| Formula | Functional | Remark | Computed energy gap including band-tail states [eV] |
|---|---|---|---|
| amorphous InGaZnO4 of low density (5.24 g/cm³) | HISS | a learned potential made the glass; larger cells give narrower gaps | 3.40 |